| Compound | System | Theory | Remark | ²⁷Al nuclear quadrupole coupling constant (NQCC) [MHz] | Spin-up minus spin-down electron count in the atom's Voronoi cell [electrons] |
|---|---|---|---|---|---|
| aluminium nitride | Ge_Al–Ge_Al, charge -1, spin 1/2, about Cs symmetry, nucleus: Al with 4 N at 1.87 to 1.89 Å, 3.24 Å from the atom with the most spin, mean of 2 alike | PBEsol on HSE06 geometries | this charge is never the stable one | 1.61 | 0.013 |